DFT results

When CaBi$_{2}$Sb [P4/mmm, no. 123] is calculated with r²SCAN+rVV10, the nearest neighbours (Bi–Bi) is 3.37 Å and the nearest neighbours (Ca–Sb) is 3.37 Å.

When HfTiAl$_{6}$ [P4/mmm, no. 123] is calculated with r²SCAN, the nearest neighbours (Al–Al) is 2.80 Å, the nearest neighbours (Ti–Al) is 2.80 Å and the nearest neighbours (Hf–Al) is 2.84 Å.

When Rb$_{2}$YCl$_{5}$ [Pnma, no. 62] is calculated with r²SCAN+rVV10, the nearest neighbours (Y–Cl) is 2.65 Å and the nearest neighbours (Rb–Cl) is 3.21 Å.

When CeRhGe$_{3}$ [I4mm, no. 107] is calculated with r²SCAN, the nearest neighbours (Rh–Ge) is 2.40 Å and the nearest neighbours (Ce–Ge) is 3.21 Å.

We ran r²SCAN on RbY(SeO$_{3}$)$_{2}$ [Pnma, no. 62] and found that its nearest neighbours (Se–O) is 1.68 Å, its nearest neighbours (Y–O) is 2.23 Å and its nearest neighbours (Rb–O) is 2.93 Å.

When Mn$_{3}$Fe$_{2}$ [P4$_{1}$32, no. 213] is calculated with r²SCAN, the nearest neighbours (Fe–Fe) is 2.40 Å and the nearest neighbours (Mn–Fe) is 2.62 Å.

We ran r²SCAN on Mn$_{3}$Bi$_{2}$Se$_{2}$ [C2/m, no. 12] and found that its nearest neighbours (Mn–Se) is 2.46 Å and its nearest neighbours (Mn–Bi) is 2.95 Å.

When CuFe(PO4)2 [R3] is calculated with r²SCAN+U, the nearest neighbours (P–O) is 1.51 Å, the nearest neighbours (Fe–O) is 1.90 Å and the nearest neighbours (Cu–O) is 1.92 Å.

We ran r²SCAN on LiThPdIn [F$\bar{4}$3m, no. 216] and found that its nearest neighbours (Li–In) is 3.00 Å and its nearest neighbours (Th–Pd) is 3.00 Å.

We ran r²SCAN on Co$_{3}$CuSb$_{12}$ [R$\bar{3}$, no. 148] and found that its nearest neighbours (Co–Sb) is 2.51 Å and its nearest neighbours (Cu–Sb) is 2.64 Å.

When Ta4CoB [P4/mcc] is calculated with r²SCAN, the nearest neighbours (B–B) is 2.47 Å, the nearest neighbours (Co–Co) is 2.47 Å and the nearest neighbours (Ta–B) is 2.48 Å.

When Rb$_{4}$Br$_{3}$Cl [Pm$\bar{3}$m, no. 221] is calculated with r²SCAN+rVV10, the nearest neighbours (Rb–Br) is 3.39 Å and the nearest neighbours (Rb–Cl) is 3.39 Å.

We ran r²SCAN on Hf$_{2}$FeCoRh$_{2}$Al$_{2}$ [P$\bar{4}$m2, no. 115] and found that its nearest neighbours (Co–Al) is 2.66 Å, its nearest neighbours (Fe–Al) is 2.66 Å, its nearest neighbours (Hf–Fe) is 2.66 Å, its nearest neighbours (Hf–Rh) is 2.66 Å and its nearest neighbours (Rh–Al) is 2.66 Å.

We ran r²SCAN on Mo$_{3}$Cr$_{13}$ [Amm2, no. 38] and found that its nearest neighbours (Cr–Cr) is 2.57 Å and its nearest neighbours (Mo–Cr) is 2.60 Å.

When Ba$_{4}$SeS$_{3}$ [P2/m, no. 10] is calculated with r²SCAN+rVV10, the nearest neighbours (Ba–S) is 3.16 Å and the nearest neighbours (Ba–Se) is 3.24 Å.

We ran r²SCAN+U on AgFeO$_{3}$ [R$\bar{3}$, no. 148] and found that its nearest neighbours (Fe–O) is 1.93 Å and its nearest neighbours (Ag–O) is 2.18 Å.